We ran r²SCAN+rVV10 on one Pb atom on free-standing monolayer InSe with one Se vacancy in the upper face (at the transition state for passing through) and found that its height above the sheet's mid-plane is -0.06 Å, its Bader charge of Pb is 0.51 e, its Hirshfeld moment of Pb is 0.00 μB, its net spin moment is 0.0 μB, its shortest Pb-In distance is 2.74 Å and its deformation energy of the sheet is 3.45 eV. When one He atom on free-standing monolayer 1H-MoS2 with a vacancy of one Mo and three of its S neighbours (cut from the upper face) (in its physisorption well on the upper side) is calculated with r²SCAN+rVV10 (remark: the defect has reconstructed, with an atom moved to another site), the height above the sheet's mid-plane is 3.40 Å, the lateral distance from the defect's centre is 1.83 Å, the Bader charge of He is -0.01 e, the shortest distance from the guest He to the sheet's Mo is 4.03 Å, the shortest distance from the guest He to the sheet's S is 3.66 Å and the largest displacement of an atom of the sheet is 0.01 Å.